According to r²SCAN on r²SCAN+rVV10 geometries, the adsorbed product of the step N-H* + Si(OEt)4 → N-Si(OEt)3* + EtOH on β-Si₃N₄(0001) (6.0 NH₂/nm², 6.0 NH/nm²) (surface coverage 0.67 nm⁻²) (remark: the product may have lower forms) has an adsorbate-induced VL shift vs. the surface before adsorption of 0.11 eV. At the r²SCAN on r²SCAN+rVV10 geometries level, reacted NF3 (split into N (on Si) and 3 × F (on Si)) on bare Si(100) slab with p(2×2) dimer buckling (surface coverage 0.85 nm⁻²) (remark: other products may be lower) shows an adsorbate-induced VL shift vs. the surface before adsorption of 0.36 eV. According to r²SCAN on r²SCAN+rVV10 geometries, reacted AlMe2Cl (split into C2H6Al (on Al and F) and Cl (on Al)) on AlN (0001) face with adsorbed fluorine (F/top-layer Al atomic ratio = 0.75) (surface coverage 1.00 nm⁻²) (remark: the slab has an unscreened polarization field; other products may be lower) has an adsorbate-induced VL shift vs. the surface before adsorption of 0.05 eV. At the r²SCAN on r²SCAN+rVV10 geometries level, intact adsorbed MeSH on amorphous Al₂O₃ with 7.2 OH groups/nm² (surface coverage 0.90 nm⁻²) (remark: one small patch, and a learned potential made the glass; the surface is metastable, as it has a lower form) shows an adsorbate-induced VL shift vs. the surface before adsorption of -0.47 eV. According to r²SCAN on r²SCAN+rVV10 geometries, the adsorbed product of the step O-Si(SiCl3)Cl2* + H → O-Si(SiCl3)Cl* + HCl (earlier: Si2Cl6 binds at O-H and loses Cl as HCl; SiCl3 = trichlorosilyl) on α-cristobalite SiO2(101) with 4.9 single silanols per nm² (coverage 0.61 per nm²) (remark: the product may have lower forms) has an adsorbate-induced VL shift vs. the surface before adsorption of -0.05 eV. At the r²SCAN on r²SCAN+rVV10 geometries level, intact adsorbed SiHCl3 on amorphous InGaZnO₄ with 6.9 OH groups/nm² (surface coverage 0.86 nm⁻²) (remark: one small patch, and a learned potential made the glass; the surface is metastable, as it has a lower form; at best metastable, as a reacted form is lower; a bond of the surface opens) shows an adsorbate-induced VL shift vs. the surface before adsorption of 0.62 eV. According to r²SCAN on r²SCAN+rVV10 geometries, intact adsorbed acetylacetone (enol) on OH-terminated m-HfO₂(1̄11) (terminal OH: 2.3 nm⁻², bridging OH: 2.3 nm⁻²) (surface coverage 0.76 nm⁻²) (remark: at best metastable, as a reacted form is lower; a bond of the surface opens) has an adsorbate-induced VL shift vs. the surface before adsorption of -0.39 eV. At the r²SCAN on r²SCAN+rVV10 geometries level, intact adsorbed HfCl4 on hydroxyl-covered monoclinic ZrO₂(1̄11) with a bridging OH density of 4.5 × 10¹⁴ cm⁻² (surface coverage 0.75 nm⁻²) (remark: a bond of the surface opens) shows an adsorbate-induced VL shift vs. the surface before adsorption of 1.13 eV.